DFT results

r2SCAN ΔSCF gives an Au_Zr center in monoclinic zirconia (charge +1, atom: Au with 6 O at 1.97 to 2.10 Å, part of the defect) (remark: such values missed their lab check, which had only other elements; the frozen core may make Au's shifts too large) an initial-state component of the Au 4f XPS chemical shift, referenced to gold substituting for zirconium in the -3 charge state of 5.88 eV.